First-principles data

| compound | functional | shortest bond from adsorbate C to surface Ir [Å] | longest C-C bond length within the adsorbate [Å] |
|---|---|---|---|
| CH3CH2CH2CH adsorbed on Ir(100) | rev-vdW-DF2 | 2.09 | 1.54 |